Calculated properties

When Fm-3m LaP(100) on F-43m InSb(100) is calculated with r2SCAN+rVV10, the separation work is 0.68 J/m^2, the shortest nearest-neighbor distance across the interface is 2.64 Å and the interfacial dipole energy is -0.85 eV. When a crystalline HfAlC2 gate on amorphous alumina, interfacial oxygen 2 nm⁻² is calculated with r2SCAN (remark: a learned potential made the glass), the work function Φ of the detached electrode is 4.386 eV and the work of separation W_sep without relaxation is 2.971 J/m^2. When hafnium silicate (101) on top of cobalt disilicide (110) is calculated with r2SCAN+rVV10 (remark: an idealized interface; this method failed its lab check), the relaxed-ion inverse interface capacitance is 1.3 m²/F and the ΔEOT in the static (relaxed-ion) limit is 0.5 Å. We ran r2SCAN+rVV10 on cubic hafnium oxide (111) on top of strontium yttrium oxide (100) and found that its separation work is 1.28 J/m^2, its shortest nearest-neighbor distance across the interface is 2.00 Å and its interfacial dipole energy is 1.99 eV. When lanthanum oxychloride (001) on top of gold(100) is calculated with r2SCAN+rVV10 (remark: this method missed its lab check), the static dielectric constant κ of the film's parent bulk crystal perpendicular to the interface is 10.5 and the clamped-ion bulk permittivity of the film material in the film thickness direction is 3.95. When barium ditelluride (112) on top of strontium telluride (100) is calculated with r2SCAN+rVV10 with HSE06 band edges, the band offset VBM(BaTe2) − VBM(SrTe) is 0.92 eV and the band offset CBM(BaTe2) − CBM(SrTe) is -0.19 eV. When tin diselenide (0001) on top of rubidium chloride (100) is calculated with r2SCAN+rVV10 with HSE06 band edges, the band offset VBM(SnSe2) − VBM(RbCl) is 0.70 eV and the band offset CBM(SnSe2) − CBM(RbCl) is -4.32 eV. We ran r2SCAN+rVV10 on Cmcm NbB(001) on C2/c Ba2ZnO3(001) (remark: this method failed a lab check: work of separation) and found that its separation work is 1.78 J/m^2.